First-principles data

Q: What does DFT-PBE give for K2CuSb (Cmcm)?
A: The volume is 33.4 Å³/atom.

Q: What does DFT-PBE give for La3Mg4Cu2 (P-62m)?
A: The volume is 25.8 Å³/atom.

Task: estimate the DFT-r2SCAN result for Ba2MnTiO6 (Fm-3m).
Answer: volume 12.3 Å³/atom

Task: estimate the r²SCAN+rVV10 result for AgScTiSe4 (Imma).
Answer: volume 23.5 Å³/atom